Calculated properties

cubic perovskite TlMnCl3 (Pm-3m), transition: Néel
functional: r²SCAN+U fit to orders, Monte Carlo
Néel temperature from energy mapping: 105 K
measured: TlMnCl3 (α): Néel temperature 112 K